According to PBEsol, SrAu2Al3 (P6/mmm) has a lowest Γ-point phonon frequency excluding acoustic modes (imaginary reported as negative) of 82.81 cm^-1.
According to r²SCAN, hexagonal Mg<sub>6</sub>RuIn<sub>2</sub> (#189) has a density of electronic states g(E) within roughly 0.2 eV on either side of the Fermi level of 0.492 states/eV per atom.